Computed values

Q: What does r2SCAN with HSE06 band edges give for the P_As defect in CuPt-ordered Ga2AsP (R3m, no. 160) (under the most favorable growth conditions for the defect)?
A: The formation energy with Fermi level at valence band top (charge 0) is 0.12 eV.

Q: What does r2SCAN with HSE06 band edges give for Te vacancy in Ba4Nb2TeO12 (R3m) (in the growth that favours it most)?
A: The formation energy with Fermi level at valence band top (charge -1) is 6.06 eV, the formation energy with Fermi level at valence band top (charge -2) is 8.63 eV, the formation energy with Fermi level at valence band top (charge -3) is 12.24 eV, the formation energy with Fermi level at valence band top (charge -4) is 15.08 eV and the formation energy with Fermi level at valence band top (charge -6) is 22.00 eV.

Task: estimate the r2SCAN+rVV10 with HSE06 band edges result for the Ba_i defect in tetragonal Ba4TiSb4 (P4_2/nmc, no. 137) (under the most favorable growth conditions for the defect) (remark: further charges may be stable).
Answer: formation energy with Fermi level at valence band top (charge +2) 1.84 eV and formation energy with Fermi level at valence band top (charge +1) 2.31 eV

Q: What does r2SCAN+rVV10 with HSE06 band edges give for the Li_Zn defect in tetragonal MgCdZn2Se4 (I-42m, no. 121) (under the most favorable growth conditions for the defect) (remark: further charges may be stable)?
A: The formation energy with Fermi level at valence band top (charge +1) is 1.40 eV, the formation energy with Fermi level at valence band top (charge 0) is 1.00 eV and the formation energy with Fermi level at valence band top (charge -1) is 1.36 eV.